Simulation summary

Calculations on the (110) surface plane of B1 scandium monosulphide (film thickness 9.1 Å) with r²SCAN yield a nearest-neighbor distance averaged over all atoms of 2.532 Å, a height difference between the highest and lowest nuclei in the film of 7.540 Å and a shortest interatomic distance d_min of 2.451 Å.
With GGA-PBEsol, we obtain for the (010) surface plane of MnP-type nickel monogermanide (film thickness 3.4 Å) a nearest-neighbor distance averaged over all atoms of 2.354 Å, a height difference between the highest and lowest nuclei in the film of 2.620 Å and a shortest interatomic distance d_min of 2.354 Å.
Calculations on the (010) surface plane of Ta2ZrC3 (space group Immm, no. 71) (film thickness 6.8 Å) with GGA-PBE yield a nearest-neighbor distance averaged over all atoms of 2.197 Å, a height difference between the highest and lowest nuclei in the film of 4.682 Å and a shortest interatomic distance d_min of 2.099 Å.
With r²SCAN, we obtain for the (11-20) surface plane of In2PAs (space group R-3m, no. 166) (film thickness 5.9 Å) a nearest-neighbor distance averaged over all atoms of 2.721 Å, a height difference between the highest and lowest nuclei in the film of 3.902 Å and a shortest interatomic distance d_min of 2.688 Å.
With r²SCAN, we obtain for the (100) surface plane of Co2LaGe2 (space group I4/mmm, no. 139) (film thickness 6.0 Å) a nearest-neighbor distance averaged over all atoms of 2.423 Å, a height difference between the highest and lowest nuclei in the film of 4.210 Å and a shortest interatomic distance d_min of 2.211 Å.
With GGA-PBEsol, we obtain for the (100) surface of Co2ZrSi2 (space group I4/mmm) (7.4 Å film) a nearest-neighbor distance averaged over all atoms of 2.327 Å, a height difference between the highest and lowest nuclei in the film of 5.864 Å and a shortest interatomic distance d_min of 2.194 Å.
Calculations on the (11-20) surface plane of Sn2NaAs2 (space group R-3m, no. 166) (film thickness 6.1 Å) with GGA-PBE yield a nearest-neighbor distance averaged over all atoms of 2.738 Å, a height difference between the highest and lowest nuclei in the film of 4.223 Å and a shortest interatomic distance d_min of 2.643 Å.
Calculations on the (11-20) surface plane of V2CSi (space group R-3m, no. 166) (film thickness 8.6 Å) with GGA-PBEsol yield a nearest-neighbor distance averaged over all atoms of 2.109 Å, a height difference between the highest and lowest nuclei in the film of 7.346 Å and a shortest interatomic distance d_min of 1.940 Å.
Calculations on the (11-20) surface plane of delafossite CuLaO2 (space group R-3m, no. 166) (film thickness 7.6 Å) with GGA-PBEsol yield a nearest-neighbor distance averaged over all atoms of 1.920 Å, a height difference between the highest and lowest nuclei in the film of 5.441 Å and a shortest interatomic distance d_min of 1.789 Å.
Calculations on the (101) surface plane of Fe2KAs2 (space group I4/mmm, no. 139) (film thickness 7.2 Å) with GGA-PBE yield a nearest-neighbor distance averaged over all atoms of 2.520 Å, a height difference between the highest and lowest nuclei in the film of 6.276 Å and a shortest interatomic distance d_min of 2.293 Å.
With GGA-PBEsol, we obtain for the (110) surface of V2WTi (space group Fm-3m) (8.7 Å film) a nearest-neighbor distance averaged over all atoms of 2.545 Å, a height difference between the highest and lowest nuclei in the film of 6.587 Å and a shortest interatomic distance d_min of 2.494 Å.
With GGA-PBEsol, we obtain for the (100) surface plane of alpha-titanium(II) oxide (film thickness 5.3 Å) a nearest-neighbor distance averaged over all atoms of 1.896 Å, a height difference between the highest and lowest nuclei in the film of 4.204 Å and a shortest interatomic distance d_min of 1.837 Å.
With GGA-PBEsol, we obtain for the (11-20) surface of CSi2 (space group P3m1) (9.6 Å film) a nearest-neighbor distance averaged over all atoms of 1.937 Å, a height difference between the highest and lowest nuclei in the film of 9.225 Å and a shortest interatomic distance d_min of 1.785 Å.
With GGA-PBEsol, we obtain for the (11-20) surface plane of GaScN2 (space group R-3m, no. 166) (film thickness 4.7 Å) a nearest-neighbor distance averaged over all atoms of 2.033 Å, a height difference between the highest and lowest nuclei in the film of 3.090 Å and a shortest interatomic distance d_min of 1.974 Å.
With GGA-PBEsol, we obtain for the (001) surface plane of Co2GeSi (space group P21, no. 4) (film thickness 4.5 Å) a nearest-neighbor distance averaged over all atoms of 2.269 Å, a height difference between the highest and lowest nuclei in the film of 3.688 Å and a shortest interatomic distance d_min of 2.203 Å.
Calculations on the (11-20) surface plane of Al4GaP3Sb2 (space group R3m, no. 160) (film thickness 6.1 Å) with GGA-PBEsol yield a nearest-neighbor distance averaged over all atoms of 2.440 Å, a height difference between the highest and lowest nuclei in the film of 5.023 Å and a shortest interatomic distance d_min of 2.325 Å.